DFT results

LAK on r2SCAN geometries run on amorphous indium-gallium oxide (1:5 In:Ga), Ga atom (bonded to 4 O; 3.10 Å from the defect) at an O vacancy with one H 3.2 Å away (charge -1; as H on metal; the missing O was bonded to 3 Ga; the metals nearest to the vacant site are Ga at 1.6 Å, In at 1.8 Å, Ga at 2.1 Å, Ga at 3.1 Å and Ga at 3.4 Å) (remark: such values missed their lab check; a learned potential made the glass; metals trap two of the electrons, and in HSE06 such forms are almost never as stable as charge +1; the sign means little, as η is near 1) finished: quadrupole coupling C_Q of ⁷¹Ga = 22.8 MHz